Calculated properties

Formula; Case; Theory; Remark; Result
amorphous TiO2 film surface with an areal OH density of 4.1/nm²; "reaction O-[C5H13O2Si]* + HfCl4 → O-HfCl3* + [C5H13O2Si]Cl* at a full inhibitor layer of trimethoxy(propyl)silane (bound by Si(nPr)(OMe)3 + H* → SiC5H13O2* + CH4O; 2.0 per nm²), supercell area 1.46 nm², p_gas = 10 Pa"; transition-state theory on rev-vdW-DF2//r2SCAN+rVV10; "not checked against measurements; from a constrained structure, not a true saddle; one patch of a glass that a learned potential made; the product can fall back, so it assumes a further step that takes 1 s; the top may be a constrained point on the way into the layer; with estimated vibrations"; "log10 of the site-normalized net reaction rate in s⁻¹ at 150 °C, with competing channels neglected -9.7; log10 of the site-normalized net reaction rate in s⁻¹ at 250 °C, with competing channels neglected -10.6; log10 of the site-normalized net reaction rate in s⁻¹ at 350 °C, with competing channels neglected -11.2"
amorphous SiO2 film surface with an areal OH density of 4.1/nm²; "reaction O-H* + Ru(EtCp)2 → O-Ru(EtCp)* + EtCpH (Ru(EtCp)2 = bis(ethylcyclopentadienyl)ruthenium) at a full inhibitor layer of hexamethyldisilazane (bound by SiMe3(NHSiMe3) + H* → SiC3H9* + SiC3H11N; 2.8 per nm²), supercell area 1.45 nm², p_gas = 10 Pa"; transition-state theory on optB88-vdW//r2SCAN+rVV10; "not checked against measurements; from a constrained structure, not a true saddle; one patch of a glass that a learned potential made; the final products' energy is unknown; the slab has a lower form; with estimated vibrations"; "log10 of the site-normalized net reaction rate in s⁻¹ at 150 °C, with competing channels neglected -58.8; log10 of the site-normalized net reaction rate in s⁻¹ at 250 °C, with competing channels neglected -48.2; log10 of the site-normalized net reaction rate in s⁻¹ at 350 °C, with competing channels neglected -41.0"
amorphous Si3N4 surface with 4.3 NH2 nm⁻² and 4.3 NH nm⁻²; "reaction N-H* + MoCl5 → N-MoCl4* + HCl at a full inhibitor layer of 2,2,6,6-tetramethyl-3,5-heptanedione (enol) (bound by Hthd + NH2* → C11H19O2* + NH3; 1.7 per nm²), supercell area 1.16 nm², p_gas = 10 Pa"; transition-state theory on optB88-vdW//r2SCAN+rVV10; "not checked against measurements; a higher saddle may lie on the way; from a constrained structure, not a true saddle; its edge-sharing tetrahedra may be unusually reactive; its electronic state is in doubt; one patch of a glass that a learned potential made; the by-product is still bonded; the slab has a lower form; with estimated vibrations"; "log10 of the site-normalized net reaction rate in s⁻¹ at 250 °C, with competing channels neglected -12.0; log10 of the site-normalized net reaction rate in s⁻¹ at 400 °C, with competing channels neglected -9.8; log10 of the site-normalized net reaction rate in s⁻¹ at 550 °C, with competing channels neglected -8.3"
amorphous Al2O3 film surface with an areal OH density of 7.2/nm²; "reaction CHO2* + H* → HCOOH at a full inhibitor layer of HCOOH (bound by HCOOH + OH* → CHO2* + H2O; 4.5 per nm²), in-plane cell area 1.11 nm²"; transition-state theory on r2SCAN+rVV10; "this method missed its lab check on layers' densities and losses; one patch of a glass that a learned potential made; other bonds change too; the loss may only thin the layer; the slab has a lower form"; "log10 of the site-normalized net reaction rate in s⁻¹ at 150 °C, with competing channels neglected 0.1; log10 of the site-normalized net reaction rate in s⁻¹ at 250 °C, with competing channels neglected 3.0; log10 of the site-normalized net reaction rate in s⁻¹ at 350 °C, with competing channels neglected 4.8; log10 of the site-normalized net reaction rate in s⁻¹ at 450 °C, with competing channels neglected 6.0"
bare Cu(111); "reaction [C2H3O2]* + HfI4 → I* + [C2H3O2]HfI3* at a full inhibitor layer of acetic acid (bound by AcOH → C2H3O2* + ½ H2; 6.7 per nm²), 1.48 nm² cell, gas at 10 Pa"; transition-state theory on optB88-vdW//r2SCAN+rVV10; "not checked against measurements; a product has no bond to the surface, and might desorb; the product can fall back, so it assumes a further step that takes 1 s; the top may be a constrained point on the way into the layer; with estimated vibrations"; "log10 of the site-normalized net reaction rate in s⁻¹ at 150 °C, with competing channels neglected 1.2; log10 of the site-normalized net reaction rate in s⁻¹ at 250 °C, with competing channels neglected 0.9; log10 of the site-normalized net reaction rate in s⁻¹ at 350 °C, with competing channels neglected -0.4"
clean TiN(100) surface; "reaction [C5H4N]* + Ru(PhEt)(Et-chd) → [C5H4N]Ru(PhEt)* + Et-chd (Ru(PhEt)(Et-chd) = (1-ethyl-1,4-cyclohexadiene)(ethylbenzene)ruthenium) at a full inhibitor layer of pyridine (bound by pyridine → C5H4N* + ½ H2; 4.5 per nm²), supercell area 1.78 nm², p_gas = 10 Pa"; transition-state theory on r2SCAN+rVV10; "not checked against measurements; from a constrained structure, not a true saddle; its electronic state is in doubt; the final products' energy is unknown; with estimated vibrations"; "log10 of the site-normalized net reaction rate in s⁻¹ at 150 °C, with competing channels neglected -67.7; log10 of the site-normalized net reaction rate in s⁻¹ at 250 °C, with competing channels neglected -55.0; log10 of the site-normalized net reaction rate in s⁻¹ at 350 °C, with competing channels neglected -46.4"
amorphous HfO2 film surface with an areal OH density of 6.7/nm²; "reaction [C5HF6O2]* + HfCp(NMe2)3 → NMe2* + [C5HF6O2]Hf(C5H5)(NMe2)2* (HfCp(NMe2)3 = (cyclopentadienyl)tris(dimethylamido)hafnium) at a full inhibitor layer of hexafluoroacetylacetone (enol) (bound by Hhfac + OH* → C5HO2F6* + H2O; 2.5 per nm²), less one molecule per cell,, supercell area 1.19 nm², p_gas = 10 Pa"; transition-state theory on rev-vdW-DF2//r2SCAN+rVV10; "not checked against measurements; from a constrained structure, not a true saddle; one patch of a glass that a learned potential made; the product can fall back, so it assumes a further step that takes 1 s; the reference layer relaxed to a lower form; with estimated vibrations"; "log10 of the site-normalized net reaction rate in s⁻¹ at 150 °C, with competing channels neglected -23.9; log10 of the site-normalized net reaction rate in s⁻¹ at 250 °C, with competing channels neglected -21.1; log10 of the site-normalized net reaction rate in s⁻¹ at 350 °C, with competing channels neglected -20.8"
bare Mo(110) surface; reaction phenol → C6H5O* + H* (by C-H scission), supercell area 1.12 nm², p_gas = 10 Pa; transition-state theory on r2SCAN+rVV10; "this method missed its lab check on sticking probabilities; assumes that the H is carried off; with estimated vibrations"; "log10 of the site-normalized net reaction rate in s⁻¹ at 150 °C, with competing channels neglected 3.2; log10 of the site-normalized net reaction rate in s⁻¹ at 250 °C, with competing channels neglected 4.3; log10 of the site-normalized net reaction rate in s⁻¹ at 350 °C, with competing channels neglected 4.3; log10 of the site-normalized net reaction rate in s⁻¹ at 450 °C, with competing channels neglected 4.3"